{"compound": "CuPt-ordered GaAlAs2", "space_group": "R3m", "system": "+1% biaxial strain in the (0001) plane", "method": "GFN1-xTB (tight binding)", "volume [Å^3/atom]": 23.1}
{"compound": "C8 Si5 Zr3", "space_group": "P-4", "system": "biaxially strained by +0.5% in the (100) plane", "method": "DFT (LDA)", "remark": "doubtful: the gap is so narrow that the bands may be inverted", "effective mass of electrons [mₑ]": 0.44}
{"compound": "Sn3Ge5", "space_group": "P-43m", "method": "MACE-MPA-0 (machine-learned potential)", "G_H [GPa]": 21.57, "isotropic Young's modulus in the Voigt–Reuss–Hill (VRH) scheme [GPa]": 56.98, "elastic stiffness coefficient c11 [GPa]": 72.43, "elastic stiffness coefficient c12 [GPa]": 43.14, "elastic stiffness coefficient c44 [GPa]": 27.97, "Poisson's ratio (Voigt–Reuss–Hill average)": 0.321}
{"compound": "Hf3 O8 Zr1", "space_group": "P1", "method": "B3LYP", "calculated band gap [eV]": 5.77}
{"compound": "Cl1 Co2 P1", "space_group": "R3m", "method": "DFT (LDA)", "remark": "doubtful: it relaxed to a cell whose proportions differ from the given one's by over 8%", "average DOS within approximately ±0.2 eV of the Fermi level [states/eV per atom]": 0.591, "average electron speed at the Fermi level [10⁵ m/s]": 2.674, "spin polarization near E_F [%]": -45.79, "largest single-site spin moment (m_max) [μB]": 1.169}
{"compound": "Al2 In1 N6 Sc3", "space_group": "C2", "system": "-2% uniaxial deformation along [001]", "method": "DFT-r2SCAN", "m_h* (harmonic average over directions) [mₑ]": 0.541, "strain-induced change in total energy [meV/atom]": 5.457, "uniaxial stress (tension positive) [GPa]": -8.191}
{"compound": "Cd2 Hg1 Mg2 Se5", "space_group": "P3m1", "method": "DFT-PBE", "formation enthalpy [eV atom⁻¹]": -0.78}
{"compound": "hexagonal lanthana", "space_group": "P-3m1", "system": "under biaxial strain of +1.5% in the (10-10) plane, other dimensions fixed", "method": "DFT-PBEsol", "remark": "doubtful", "m_h* (harmonic average over directions) [mₑ]": 1.648}
{"compound": "La1 Na1 O2", "space_group": "R-3m", "method": "B3LYP", "calculated direct gap E_g,dir [eV]": 3.821}
{"compound": "Ge5 Pb3", "space_group": "C222", "method": "DFT (LDA)", "average DOS within approximately ±0.2 eV of the Fermi level [states/eV per atom]": 0.478}
{"compound": "tetragonal Mn2Sb", "space_group": "P4/nmm", "method": "DFT-PBE", "lattice constant a [Å]": 3.904, "c [Å]": 6.516, "ρ [g/cc]": 7.746, "mean NN distance [Å]": 2.686, "minimum first-shell distance around Sb [Å]": 2.756, "d_max from Sb to its first coordination shell [Å]": 2.776, "measured": "a = 4.086, c = 6.57 Å (Cu2Sb type), density = 6.99 g/cm³ (tetragonal)"}
{"compound": "Cs3CuF5", "space_group": "P4/mbm", "system": "+1.5% uniaxial strain along [110]", "method": "PET-OMat-S (machine-learned potential)", "strain-induced change in total energy [meV/atom]": 0.416, "uniaxial stress (tension positive) [GPa]": 0.373}